rigid-ion Morse (force field) gives Ti3Sr2BaO9 (No. 164) (remark: doubtful: the cell and its end members may not have kept one structure) a ΔH_mix relative to BaTiO3 (Pm-3m) and SrTiO3 (Pm-3m) of 3.460 meV/atom.